Calculated properties

LAK on r2SCAN geometries gives an O atom (bonded to 3 In and 1 Ga; 2.36 Å from the defect) at an O vacancy holding two H (charge 0; as two H on metals; the missing O was bonded to 2 In and 2 Ga; nearest metals In at 1.9 Å, Ga at 2.1 Å, In at 2.1 Å, Ga at 2.9 Å and Ga at 3.4 Å) in amorphous In-Ga-O with In:Ga = 2:1 (remark: such values missed their lab check; a learned potential made the glass; includes a lasting rearrangement of the glass) a C_Q(¹⁷O) of -1.83 MHz.
r2SCAN gives an O atom (bonded to 3 In and 1 Zn at 2.03 to 2.24 Å) in amorphous In-Zn-O with In:Zn = 1:2 (defect-free, quenched sample 3) (remark: such values missed their lab check; a learned potential made the glass) a C_Q(¹⁷O) of -2.61 MHz and a quadrupolar asymmetry of 0.58.
HSE06 on r2SCAN geometries predicts that an O atom (bonded to 3 Ga; 2.87 Å from the defect) at an O vacancy (charge +2; the missing O was bonded to 2 Ga and 1 Zn; nearest metals Ga at 2.0 Å, Ga at 2.1 Å, Zn at 2.5 Å, Ga at 3.6 Å and Zn at 3.7 Å) in amorphous Ga-Zn oxide (Ga:Zn = 5:1) (remark: such values missed their lab check; a learned potential made the glass) has a C_Q(¹⁷O) of 4.85 MHz.
r2SCAN predicts that an O atom (bonded to 1 Ga and 3 Zn at 1.86 to 2.01 Å) in amorphous Ga-Zn-O with Ga:Zn = 1:1 (defect-free, quenched sample 8) (remark: such values missed their lab check; a learned potential made the glass; the sign means little, as η is near 1) has a C_Q(¹⁷O) of 2.42 MHz and a quadrupolar asymmetry of 0.90.
LAK on r2SCAN geometries predicts that an O atom (of a hydroxyl; neighbours In at 2.12 Å (which has 5 O), In at 2.25 Å (6 O), In at 2.44 Å (6 O); H at 1.042 Å; 1.04 Å from the defect) at interstitial H (charge +1; as a hydroxyl; nearest metals In at 2.6 Å, In at 2.6 Å, In at 2.7 Å, In at 2.7 Å and In at 2.8 Å) in a-InGaZnO (In:Ga:Zn = 5:1:3) (remark: such values missed their lab check; a learned potential made the glass) has a C_Q(¹⁷O) of 3.51 MHz and a quadrupolar asymmetry of 0.54.
r2SCAN gives an O atom (bonded to 3 Ga; 2.92 Å from the defect) at an O vacancy with one H 2.1 Å away (charge -1; as H on metal; the missing O was bonded to 3 Ga; the metals nearest to the vacant site are Ga at 1.4 Å, Ga at 1.6 Å, Ga at 2.2 Å, Ga at 3.2 Å and Ga at 3.6 Å) in Ga2O3 with an amorphous structure (remark: such values missed their lab check; a learned potential made the glass; metals trap two of the electrons) a C_Q(¹⁷O) of 6.24 MHz and a quadrupolar asymmetry of 0.65.
HSE06 on r2SCAN geometries gives an O atom (bonded to 3 Ga; 3.42 Å from the defect) at interstitial H (charge +1; as a hydroxyl; nearest metals Ga at 2.5 Å, Ga at 2.6 Å, In at 2.8 Å, Ga at 2.8 Å and Ga at 2.8 Å) in amorphous In-Ga-O with In:Ga = 1:5 (remark: such values missed their lab check; a learned potential made the glass; includes a lasting rearrangement of the glass) a C_Q(¹⁷O) of 5.45 MHz.
HSE06 on r2SCAN geometries predicts that an O atom (bonded to 3 In and 1 Zn; 2.73 Å from the defect) at an O vacancy with one H 6.0 Å away (charge -1; as H on metal; the missing O was bonded to 1 In and 2 Ga; the metals nearest to the vacant site are In at 2.0 Å, Zn at 2.3 Å, Ga at 2.5 Å, Ga at 3.0 Å and In at 3.1 Å) in a-InGaZnO (In:Ga:Zn = 2:3:1) (remark: such values missed their lab check; a learned potential made the glass; it may ionize in a larger cell; metals trap two of the electrons, and in HSE06 such forms are almost never as stable as charge +1) has a C_Q(¹⁷O) of -2.04 MHz.
r2SCAN predicts that an O atom (bonded to 1 Ga and 2 Zn; 2.67 Å from the defect) at an O vacancy (charge +2; the missing O was bonded to 4 Zn; nearest metals Zn at 2.3 Å, Zn at 2.4 Å, Zn at 2.4 Å, Zn at 3.3 Å and Zn at 3.4 Å) in InGaZnO4 with an amorphous structure (remark: such values missed their lab check; a learned potential made the glass) has a C_Q(¹⁷O) of 5.41 MHz and a quadrupolar asymmetry of 0.86.
HSE06 on r2SCAN geometries gives an O atom (bonded to 1 In, 1 Ga and 1 Zn at 1.86 to 2.20 Å) in amorphous In-Ga-Zn oxide (In:Ga:Zn = 1:4:1) (defect-free, quenched sample 3) (remark: such values missed their lab check; a learned potential made the glass; the sign means little, as η is near 1) a C_Q(¹⁷O) of 5.26 MHz.
HSE06 on r2SCAN geometries predicts that an O atom (bonded to 2 In and 2 Ga at 1.90 to 2.29 Å) in amorphous In-Ga oxide (In:Ga = 1:2) (defect-free, quenched sample 3) (remark: such values missed their lab check; a learned potential made the glass; the sign means little, as η is near 1) has a C_Q(¹⁷O) of -2.90 MHz.
r2SCAN predicts that an O atom (bonded to 3 In and 2 Zn at 2.11 to 2.39 Å) in amorphous In-Zn oxide (In:Zn = 2:1) (defect-free, quenched sample 4) (remark: such values missed their lab check; a learned potential made the glass) has a C_Q(¹⁷O) of 1.87 MHz and a quadrupolar asymmetry of 0.22.
r2SCAN gives an O atom (bonded to 3 In and 1 Zn; 3.02 Å from the defect) at interstitial H (charge -1; as a hydroxyl; nearest metals In at 2.7 Å, In at 2.8 Å, Zn at 2.9 Å, In at 3.2 Å and In at 3.3 Å) in a-InGaZnO (In:Ga:Zn = 10:1:1) (remark: such values missed their lab check; a learned potential made the glass; it may ionize in a larger cell; metals trap two of the electrons, and in HSE06 such forms are almost never as stable as charge +1) a C_Q(¹⁷O) of -1.28 MHz and a quadrupolar asymmetry of 0.55.
r2SCAN predicts that an O atom (bonded to 2 In and 1 Ga at 1.82 to 2.19 Å) in amorphous In-Ga-Zn oxide (In:Ga:Zn = 3:1:1) (defect-free, quenched sample 7) (remark: such values missed their lab check; a learned potential made the glass) has a C_Q(¹⁷O) of 3.77 MHz and a quadrupolar asymmetry of 0.42.
r2SCAN gives an O atom (bonded to 3 In and 1 Zn; 3.68 Å from the defect) at an O vacancy (charge 0; the missing O was bonded to 3 In; nearest metals In at 1.5 Å, In at 2.2 Å, In at 2.6 Å, In at 3.5 Å and Zn at 3.5 Å) in a-InGaZnO (In:Ga:Zn = 5:1:6) (remark: such values missed their lab check; a learned potential made the glass; includes a lasting rearrangement of the glass) a C_Q(¹⁷O) of 3.34 MHz and a quadrupolar asymmetry of 0.78.
LAK on r2SCAN geometries gives an O atom (neighbours Zn at 1.99 Å (which has 4 O), Zn at 2.00 Å (4 O), In at 2.09 Å (4 O), In at 2.23 Å (5 O); 2.73 Å from the defect) at interstitial H (charge -1; as H on metal; nearest metals In at 1.8 Å, Zn at 2.7 Å, In at 2.8 Å, Zn at 2.9 Å and Zn at 2.9 Å) in amorphous In-Zn-O with In:Zn = 1:5 (remark: such values missed their lab check; a learned potential made the glass; usually not the lowest form at this charge; includes a lasting rearrangement of the glass) a C_Q(¹⁷O) of 2.96 MHz and a quadrupolar asymmetry of 0.42.
HSE06 on r2SCAN geometries predicts that an O atom (bonded to 2 In and 1 Ga; to 2 In and 2 Ga without the defect; 1.74 Å from the defect) at an O vacancy (charge +2; the missing O was bonded to 2 In, 1 Ga and 1 Zn; nearest metals In at 2.3 Å, In at 2.3 Å, Ga at 2.3 Å, Zn at 2.4 Å and Ga at 3.6 Å) in a-InGaZnO (In:Ga:Zn = 3:2:1) (remark: such values missed their lab check; a learned potential made the glass; includes a lasting rearrangement of the glass) has a C_Q(¹⁷O) of 5.11 MHz.
LAK on r2SCAN geometries predicts that an O atom (bonded to 2 Ga and 1 Zn; 2.86 Å from the defect) at interstitial H (charge -1; as H on metal; nearest metals Ga at 1.5 Å, Ga at 2.6 Å, Ga at 2.8 Å, Ga at 3.1 Å and Zn at 3.1 Å) in amorphous Ga-Zn-O with Ga:Zn = 2:1 (remark: such values missed their lab check; a learned potential made the glass; usually not the lowest form at this charge; includes a lasting rearrangement of the glass) has a C_Q(¹⁷O) of 4.47 MHz.
r2SCAN predicts that an O atom (bonded to 4 In at 2.08 to 2.25 Å) in amorphous In-Zn-O with In:Zn = 5:1 (defect-free, quenched sample 4) (remark: such values missed their lab check; a learned potential made the glass) has a C_Q(¹⁷O) of 2.31 MHz and a quadrupolar asymmetry of 0.68.
HSE06 on r2SCAN geometries gives an O atom (bonded to 4 Zn; 2.94 Å from the defect) at an O vacancy holding one H (charge +1; as H on metal; the missing O was bonded to 1 Ga and 2 Zn; nearest metals Zn at 1.7 Å, Zn at 1.8 Å, Ga at 2.9 Å, Zn at 3.0 Å and Zn at 3.5 Å) in amorphous Ga-Zn oxide (Ga:Zn = 1:5) (remark: such values missed their lab check; a learned potential made the glass) a C_Q(¹⁷O) of -1.70 MHz.
LAK on r2SCAN geometries gives an O atom (bonded to 1 In, 1 Ga and 1 Zn; to 2 In and 1 Ga without the defect; 2.50 Å from the defect) at interstitial H (charge -1; as a hydroxyl; nearest metals Zn at 2.3 Å, Zn at 2.4 Å, In at 2.4 Å, Zn at 2.5 Å and Ga at 3.3 Å) in amorphous In-Ga-Zn oxide (In:Ga:Zn = 2:1:2) (remark: such values missed their lab check; a learned potential made the glass; it may ionize in a larger cell; metals trap two of the electrons, and in HSE06 such forms are almost never as stable as charge +1) a C_Q(¹⁷O) of 4.18 MHz.
HSE06 on r2SCAN geometries gives an O atom (bonded to 2 In and 2 Zn; 3.53 Å from the defect) at an O vacancy holding two H (charge +2; as one H on metal and a hydroxyl; the missing O was bonded to 3 In and 1 Zn; nearest metals In at 2.1 Å, In at 2.1 Å, Zn at 2.5 Å, In at 2.6 Å and Zn at 3.2 Å) in a-InGaZnO (In:Ga:Zn = 2:1:3) (remark: such values missed their lab check; a learned potential made the glass) a C_Q(¹⁷O) of 3.67 MHz.
HSE06 on r2SCAN geometries predicts that an O atom (neighbours Zn at 1.99 Å (which has 3 O), Zn at 2.06 Å (4 O), In at 2.12 Å (5 O), In at 2.19 Å (6 O); 2.0 Å from the defect) at an O vacancy (charge 0; the missing O was bonded to 3 In and 1 Zn; nearest metals In at 1.8 Å, In at 2.0 Å, Zn at 2.5 Å, In at 2.7 Å and In at 3.5 Å) in amorphous In-Zn-O with In:Zn = 1:3 (remark: such values missed their lab check; a learned potential made the glass; it may ionize in a larger cell) has a C_Q(¹⁷O) of -3.23 MHz and a quadrupolar asymmetry of 0.60.
LAK on r2SCAN geometries gives an O atom (bonded to 1 In and 3 Ga; to 1 In and 2 Ga without the defect; 2.99 Å from the defect) at an O vacancy holding two H (charge 0; as two H on metals; the missing O was bonded to 2 In and 1 Ga; nearest metals Ga at 1.7 Å, In at 2.2 Å, In at 2.2 Å, In at 3.6 Å and Ga at 3.7 Å) in amorphous In-Ga-O with In:Ga = 1:1 (remark: such values missed their lab check; a learned potential made the glass) a C_Q(¹⁷O) of -2.44 MHz.